formula & method & remark & molar enthalpy of reaction, Δ_rH_m, at 298 K [kJ/mol] \\
\hline
gas-phase reaction AlH2(NEt2) → AlH2(NHEt) + C2H4 & ωB97M(2)//PBE0-D3(BJ) & not checked against measurements & 73.1 \\